Calculated properties

Crystal, System, Theory, Remark, Result
Ru(0001) with 1.0×10¹⁴ Cl/cm² on its terrace, "etch step *RuO + *Cl → RuOCl(g) (the Ru is an adatom, and takes Cl from the terrace), 1.01 nm² cell", RPBE//r²SCAN+rVV10, not checked against measurements; a structure isn't fully relaxed, ΔE_rxn with the product adsorbed in its lowest-energy form found -0.24 eV
elementary step MoF2* → MoF* + F* on I-covered Mo(110) with 6.2 preadsorbed I atoms per nm², 1.12 nm² cell, rev-vdW-DF2, this method puts whole depositions too far uphill, reaction energy with each species adsorbed separately -0.14 eV